gaseous NbCl5(SMe2)⁺, doublet, in loosely held pieces, cation of: pentachloro(dimethyl sulfide)niobium by ωB97X-D3(BJ) (remark: DFT may falsely share the charge between the ion's pieces) → Hirshfeld atomic charge of Nb 0.76 e, lowest net atomic charge on Cl from Hirshfeld population analysis -0.16 e, most positive Hirshfeld charge on a single Cl atom -0.05 e, Hirshfeld spin on Nb 0.01, lowest Hirshfeld spin population among the chlorine atoms 0.00, highest Cl Hirshfeld spin population 0.22